DFT results

crystal  system  method  remark  oxygen-17 quadrupolar coupling C_Q [MHz]
a-InGaZnO$_{4}$  O atom (bonded to 2 In, 1 Ga and 1 Zn; 3.26 Å from the defect) at an O vacancy holding one H (charge +1; as H on metal; the missing O was bonded to 3 In and 1 Ga; nearest metals In at 1.9 Å, In at 2.1 Å, Ga at 2.4 Å, In at 2.4 Å and Ga at 3.3 Å)  LAK on r²SCAN geometries  such values missed their lab check; a learned potential made the glass; includes a lasting rearrangement of the glass  1.47